{"formula": "4H-carborundum", "case": "barium-on-carbon substitution (Ba_C), substitutional site 2b, coordination number 4 with Si ligands, mean bond length at the site 1.88 Å", "xc": "r²SCAN", "shortest Ba–Si separation, defect charge 0 [Å]": 2.77, "magnitude of the Ba displacement from its lattice site for defect charge 0 [Å]": 0.07, "shortest Ba–Si separation, defect charge -1 [Å]": 2.75, "magnitude of the Ba displacement from its lattice site for defect charge -1 [Å]": 0.07, "shortest Ba–Si separation, defect charge -2 [Å]": 2.79, "magnitude of the Ba displacement from its lattice site for defect charge -2 [Å]": 0.05}